Calculated properties

At the DFT-r2SCAN level, CuInPb$_{2}$ in Ccce, no. 68 shows a G of 16 GPa and a tensile modulus of 42 GPa. According to DFT-r2SCAN, BaBe$_{13}$ in P$\bar{3}$, no. 147 has a G of 32 GPa and a tensile modulus of 84 GPa. At the DFT-r2SCAN level, SrCaBiTaO$_{6}$ in P2$_{1}$, no. 4 shows a G of 59 GPa and a tensile modulus of 152 GPa. According to DFT-r2SCAN, wurtsalt ZnZrN$_{2}$ has a G of 89 GPa and a tensile modulus of 231 GPa. At the DFT-PBEsol level, Rh$_{2}$WO$_{6}$ in P$\bar{3}$1m, no. 162 shows a G of 111 GPa and a tensile modulus of 292 GPa. At the r2SCAN+rVV10 level, NaLiZnSnS$_{4}$ in I$\bar{4}$, no. 82 shows a G of 13 GPa and a tensile modulus of 35 GPa. According to r2SCAN+D4, Sc2HfC2Bi2 in R-3m has a G of 34 GPa and a tensile modulus of 86 GPa. According to DFT-r2SCAN, IrOsSbTeSeS in Pc, no. 7 has a G of 99 GPa and a tensile modulus of 244 GPa.